{"formula": "Ba5Bi3", "sg": "P63/mcm", "case": "at 300 K", "xc": "r2SCAN+rVV10", "frequency at which the normalised accumulated lattice thermal conductivity reaches 50% [cm^-1]": 45, "frequency at which the normalised accumulated lattice thermal conductivity reaches 90% [cm^-1]": 79}
{"formula": "ScMo2O7F", "sg": "P2/c", "case": "600 K", "xc": "DFT-r2SCAN", "frequency at which the normalised accumulated lattice thermal conductivity reaches 50% [cm^-1]": 89, "frequency at which the normalised accumulated lattice thermal conductivity reaches 90% [cm^-1]": 602}
{"formula": "Ni3Sn4", "sg": "C2/m", "case": "300 K", "xc": "DFT-r2SCAN", "frequency at which the normalised accumulated lattice thermal conductivity reaches 50% [cm^-1]": 55, "frequency at which the normalised accumulated lattice thermal conductivity reaches 90% [cm^-1]": 122}
{"formula": "CaLaNS", "sg": "R3m", "case": "at 300 K", "xc": "DFT-r2SCAN", "frequency at which the normalised accumulated lattice thermal conductivity reaches 50% [cm^-1]": 68, "frequency at which the normalised accumulated lattice thermal conductivity reaches 90% [cm^-1]": 163}
{"formula": "PtP2O7", "sg": "P2_1/c", "case": "300 K", "xc": "DFT-r2SCAN", "frequency at which the normalised accumulated lattice thermal conductivity reaches 50% [cm^-1]": 51, "frequency at which the normalised accumulated lattice thermal conductivity reaches 90% [cm^-1]": 122}
{"formula": "CdAlSbS", "sg": "R3m", "case": "600 K", "xc": "r2SCAN+rVV10", "frequency at which the normalised accumulated lattice thermal conductivity reaches 50% [cm^-1]": 36, "frequency at which the normalised accumulated lattice thermal conductivity reaches 90% [cm^-1]": 84}
{"formula": "SnGeTe3", "sg": "P-31m", "case": "at 600 K", "xc": "r2SCAN+rVV10", "frequency at which the normalised accumulated lattice thermal conductivity reaches 50% [cm^-1]": 28, "frequency at which the normalised accumulated lattice thermal conductivity reaches 90% [cm^-1]": 61}
{"formula": "Cu2ScCrO4", "sg": "P-3m1", "case": "at 600 K", "xc": "r2SCAN+U", "frequency at which the normalised accumulated lattice thermal conductivity reaches 50% [cm^-1]": 98, "frequency at which the normalised accumulated lattice thermal conductivity reaches 90% [cm^-1]": 272}
{"formula": "TbB3O6", "sg": "Pbcn", "case": "600 K", "xc": "DFT-r2SCAN", "frequency at which the normalised accumulated lattice thermal conductivity reaches 50% [cm^-1]": 94, "frequency at which the normalised accumulated lattice thermal conductivity reaches 90% [cm^-1]": 852}
{"formula": "MgTiIr2", "sg": "Fm-3m", "case": "600 K", "xc": "DFT-r2SCAN", "frequency at which the normalised accumulated lattice thermal conductivity reaches 50% [cm^-1]": 79, "frequency at which the normalised accumulated lattice thermal conductivity reaches 90% [cm^-1]": 133}
{"formula": "Cu2CrSe4", "sg": "I-42m", "case": "300 K", "xc": "r2SCAN+rVV10", "frequency at which the normalised accumulated lattice thermal conductivity reaches 50% [cm^-1]": 43, "frequency at which the normalised accumulated lattice thermal conductivity reaches 90% [cm^-1]": 98}
{"formula": "SrCaN2", "sg": "C2/m", "case": "at 300 K", "xc": "DFT-r2SCAN", "frequency at which the normalised accumulated lattice thermal conductivity reaches 50% [cm^-1]": 66, "frequency at which the normalised accumulated lattice thermal conductivity reaches 90% [cm^-1]": 187}
{"formula": "double perovskite Sr2YBiO6", "case": "300 K", "xc": "DFT-r2SCAN", "frequency at which the normalised accumulated lattice thermal conductivity reaches 50% [cm^-1]": 52, "frequency at which the normalised accumulated lattice thermal conductivity reaches 90% [cm^-1]": 136}
{"formula": "TaIrSi", "sg": "F-43m", "case": "at 300 K", "xc": "DFT-r2SCAN", "frequency at which the normalised accumulated lattice thermal conductivity reaches 50% [cm^-1]": 73, "frequency at which the normalised accumulated lattice thermal conductivity reaches 90% [cm^-1]": 142}
{"formula": "CsIn3", "sg": "I-4m2", "case": "300 K", "xc": "DFT-r2SCAN", "frequency at which the normalised accumulated lattice thermal conductivity reaches 50% [cm^-1]": 20, "frequency at which the normalised accumulated lattice thermal conductivity reaches 90% [cm^-1]": 59}
{"formula": "CrW2Te2Se4", "sg": "Pc", "case": "600 K", "xc": "r2SCAN+rVV10", "frequency at which the normalised accumulated lattice thermal conductivity reaches 50% [cm^-1]": 63, "frequency at which the normalised accumulated lattice thermal conductivity reaches 90% [cm^-1]": 104}